Calculated properties

crystal & space group & system & theory & result \\
\hline
orthorhombic Ni₈WV & Pmmm & - & SG4 & electronic density of states near the Fermi level (within about 0.2 eV) 1.440 states/eV per atom \\
tetragonal NiPt₂Co₂Fe₅ & P4mm & +2.4% equibiaxial strain in (100) & BEEF-vdW & electronic density of states near the Fermi level (within about 0.2 eV) 0.814 states/eV per atom; near-EF spin polarization -59.64 %; maximum local spin moment 2.918 μ_B \\